Calculated properties

MgAgAu2 in I4/mmm, no. 139 by r2SCAN => wavelength of the reflectance dip 570 nm, reflectance R(λ_dip) 73 %
Sc4SnCBi in Cmcm, no. 63 by r2SCAN => wavelength of the reflectance dip 480 nm, reflectance R(λ_dip) 40 %
YRh2In in Fm-3m, no. 225 by r2SCAN => wavelength of the reflectance dip 630 nm, reflectance R(λ_dip) 41 %
La2HfIr4Si3 in P-4m2, no. 115 by r2SCAN => wavelength of the reflectance dip 520 nm, reflectance R(λ_dip) 41 %
ScPdPtCu in F-43m by r2SCAN => wavelength of the reflectance dip 400 nm, reflectance R(λ_dip) 43 %
Sr2CuGe2Si in Fmmm by r2SCAN => wavelength of the reflectance dip 400 nm, reflectance R(λ_dip) 41 %
CaSc2MgAu4 in R-3m, no. 166 by r2SCAN => wavelength of the reflectance dip 460 nm, reflectance R(λ_dip) 42 %
Pa2ZnSi3 in P-6m2, no. 187 by r2SCAN => wavelength of the reflectance dip 670 nm, reflectance R(λ_dip) 46 %
Ca2MgPd3Ge4 in P-4m2, no. 115 by r2SCAN => wavelength of the reflectance dip 420 nm, reflectance R(λ_dip) 26 %
HfNb3 in Cmcm by r2SCAN => wavelength of the reflectance dip 460 nm, reflectance R(λ_dip) 49 %
La2PBr2 in P-3m1, no. 164 by r²SCAN+rVV10 => wavelength of the reflectance dip 560 nm, reflectance R(λ_dip) 13 %
Ba2Au2Al6Ge3 in I4mm by r2SCAN => wavelength of the reflectance dip 660 nm, reflectance R(λ_dip) 44 %
TiPtCu2 in P21/m, no. 11 by r2SCAN => wavelength of the reflectance dip 410 nm, reflectance R(λ_dip) 50 %
VRh3Zn2 in P4/mmm, no. 123 by r2SCAN => wavelength of the reflectance dip 700 nm, reflectance R(λ_dip) 55 %
Cs4KZn3F12 in Im-3m, no. 229 by r2SCAN => wavelength of the reflectance dip 400 nm, reflectance R(λ_dip) 1 %
Y2NS in R3m, no. 160 by r2SCAN => wavelength of the reflectance dip 440 nm, reflectance R(λ_dip) 16 %
Y2ScRhAl3Si2 in Amm2 by r2SCAN => wavelength of the reflectance dip 540 nm, reflectance R(λ_dip) 47 %
La3Si4 in Immm, no. 71 by r2SCAN => wavelength of the reflectance dip 460 nm, reflectance R(λ_dip) 36 %
Sr2NiP in R3m, no. 160 by r²SCAN+rVV10 => wavelength of the reflectance dip 530 nm, reflectance R(λ_dip) 35 %
Ag6InO8Cl in Fm-3m, no. 225 by r2SCAN => wavelength of the reflectance dip 410 nm, reflectance R(λ_dip) 25 %
Ti2RhPt in P4/mmm by r2SCAN => wavelength of the reflectance dip 460 nm, reflectance R(λ_dip) 50 %
LaAmO4 in R-3m, no. 166 by r2SCAN => wavelength of the reflectance dip 700 nm, reflectance R(λ_dip) 19 %
Ba4Se2BrCl in P2/m by r²SCAN+rVV10 => wavelength of the reflectance dip 540 nm, reflectance R(λ_dip) 1 %
SrCa3Pd in Pm-3m, no. 221 by r2SCAN => wavelength of the reflectance dip 400 nm, reflectance R(λ_dip) 32 %